Simulation summary

rutile TiO2 with 1 Y_Ti and 1 H_i per 16-f.u. cell, lowest-energy configuration in the search, zero-stress geometry, symmetry P1, a ≤ b along the parent rutile axes by PBEsol on r²SCAN+rVV10 geometries (remark: not checked against measurements; the rutile cell can't hold a distortion that may lower it) -> ⟨Z*_aa⟩ of O -2.96 e, mean oxygen dynamical effective charge along the b axis -2.99 e, ⟨Z*_cc⟩ of O -3.58 e, ⟨Z*_aa⟩ of H 0.78 e, mean hydrogen dynamical effective charge along the b axis 0.54 e, ⟨Z*_cc⟩ of H 0.44 e
perovskite SrTiO3 with 4 La for Sr and 4 Ga for Ti in 8 formula units, one quasi-random cell, stress-free, space group P1, pseudocubic axes a ≤ b ≤ c by PBEsol on r²SCAN+rVV10 geometries (remark: not checked against measurements) -> ⟨Z*_aa⟩ of O -2.77 e, mean oxygen dynamical effective charge along the b axis -2.77 e, ⟨Z*_cc⟩ of O -2.83 e
rutile TiO2 with 2 Al_Ti and 1 V_O per 8-f.u. cell, lowest arrangement found, (110) film strained 50% of the way to the lattice of SnO2, space group P1, the ideal rutile cell's axes a ≤ b by PBEsol on r²SCAN+rVV10 geometries (remark: not checked against measurements) -> ⟨Z*_aa⟩ of O -2.56 e, mean oxygen dynamical effective charge along the b axis -2.59 e, ⟨Z*_cc⟩ of O -2.80 e
rutile TiO2–SiO2 with (100) superlattice ordering, P2/m phase, 7/1 stacking of cation planes, no applied stress, in the undistorted rutile frame by PBEsol on r²SCAN+rVV10 geometries (remark: not checked against measurements) -> ⟨Z*_aa⟩ of O -2.89 e, mean oxygen dynamical effective charge along the b axis -2.85 e, ⟨Z*_cc⟩ of O -3.60 e
MgO:Be (rock salt, 1 Be_Mg in 16 f.u.), (111) film at -2% biaxial strain, space group Cm, pseudocubic axes a ≤ b ≤ c by PBEsol on r²SCAN+rVV10 geometries (remark: not checked against measurements) -> ⟨Z*_aa⟩ of O -1.96 e, mean oxygen dynamical effective charge along the b axis -1.96 e, ⟨Z*_cc⟩ of O -1.96 e
rutile TiO2 with 1 La for Ti and 1 F for O in 8 formula units, lowest arrangement found, stress-free, space group P1, the ideal rutile cell's axes a ≤ b by PBEsol on r²SCAN+rVV10 geometries (remark: not checked against measurements; the rutile cell is partly reconstructed) -> ⟨Z*_aa⟩ of O -2.61 e, mean oxygen dynamical effective charge along the b axis -2.60 e, ⟨Z*_cc⟩ of O -3.12 e, ⟨Z*_aa⟩ of F -1.32 e, mean fluorine dynamical effective charge along the b axis -1.25 e, ⟨Z*_cc⟩ of F -2.23 e
Al-doped rutile TiO2 with 4 Al replacing Ti and 2 O vacancies per 12 formula units, one quasi-random cell, stress-free, space group Pm, the ideal rutile cell's axes a ≤ b by PBEsol on r²SCAN+rVV10 geometries (remark: not checked against measurements) -> ⟨Z*_aa⟩ of O -2.48 e, mean oxygen dynamical effective charge along the b axis -2.48 e, ⟨Z*_cc⟩ of O -2.88 e
anatase TiO2 supercell of 8 formula units with 2 Ti replaced by Al and 1 O vacancy, lowest arrangement found, (001) film at +2% biaxial strain, space group P-1, the ideal anatase cell's axes a ≤ b by PBEsol on r²SCAN+rVV10 geometries (remark: not checked against measurements) -> ⟨Z*_aa⟩ of O -2.52 e, mean oxygen dynamical effective charge along the b axis -2.41 e, ⟨Z*_cc⟩ of O -2.46 e
anatase TiO2 supercell of 16 formula units with 1 Ti replaced by Mg and 1 O vacancy, most favorable arrangement found, cell and ions relaxed, space group Pm, axes referred to ideal anatase, a ≤ b by PBEsol on r²SCAN+rVV10 geometries (remark: not checked against measurements) -> ⟨Z*_aa⟩ of O -3.17 e, mean oxygen dynamical effective charge along the b axis -2.97 e, ⟨Z*_cc⟩ of O -2.78 e
perovskite-type LaAlO3, epitaxial (110) film, 0% in-plane biaxial strain, R-3c symmetry, axes a_pc ≤ b_pc by PBEsol on r²SCAN+rVV10 geometries (remark: not checked against measurements; its symmetry isn't settled) -> ⟨Z*_aa⟩ of O -2.45 e, mean oxygen dynamical effective charge along the b axis -2.45 e, ⟨Z*_cc⟩ of O -2.45 e
perovskite-type BaZrO3, (111) epitaxial film at a biaxial misfit strain of -2%, P-1 phase, pseudocubic axes chosen so that a ≤ b ≤ c by PBEsol on r²SCAN+rVV10 geometries (remark: not checked against measurements; its symmetry isn't settled) -> ⟨Z*_aa⟩ of O -2.94 e, mean oxygen dynamical effective charge along the b axis -2.96 e, ⟨Z*_cc⟩ of O -2.96 e
rutile TiO2 with 1 Si for Ti in 8 formula units, (110) film clamped to the lattice of SnO2, space group P1, the ideal rutile cell's axes a ≤ b by PBEsol on r²SCAN+rVV10 geometries (remark: not checked against measurements; for one orientation of the dopants) -> ⟨Z*_aa⟩ of O -2.60 e, mean oxygen dynamical effective charge along the b axis -2.54 e, ⟨Z*_cc⟩ of O -2.81 e